Calculated properties

compound; system; functional; remark; E − E_bulk(rutile, P42/mnm) [meV per cation]
free-standing rutile (P42/mnm) TiO₂(110) slab with 2 cation layers; bare; PBEsol on r2SCAN+rVV10 geometries; "not checked against measurements; these methods wrongly put other TiO2 phases below rutile"; 257.9